Crystal & Space group & Functional & Result \\
\hline
lanthanum manganese nitride (La2MnN3) & Immm & DFT-r2SCAN & n-type DOS effective mass 1.9 m0; Nc at 300 K 6.8e+19 cm^-3; splitting between the lowest CB and the next like-spin CB 0.59 eV; hole eff. mass 1.4 m0; hole density-of-states effective mass 3.7 m0; effective DOS Nv (T = 300 K) 1.8e+20 cm^-3 \\
Sc-Pd-Zn-In compound Sc4PdZn2In & R-3m & DFT-r2SCAN & imaginary part of the interband dielectric function at 0.5 eV 67; imaginary part of the interband dielectric function at 0.75 eV 20; imaginary part of the interband dielectric function at 1 eV 14; imaginary part of the interband dielectric function at 1.25 eV 16; imaginary part of the interband dielectric function at 1.5 eV 16; imaginary part of the interband dielectric function at 2 eV 14 \\